Computed values

Formula & Space group & Case & Theory & Remark & Result & measured \\
\hline
HgSe & P3221 & +2.4% uniaxial strain along [1-100], other dimensions held & HSE06 & doubtful: two programs disagree under PBEsol & hole mass (harmonic mean over directions) 1.263 m_e & unstrained HgSe (zinc blende, F-43m): hole mass = 0.78 m_e \\
Ir$_{12}$Co$_{2}$Ni & I4/m & - & PET-OMat-S (machine-learned potential) & - & bulk modulus 295 GPa & - \\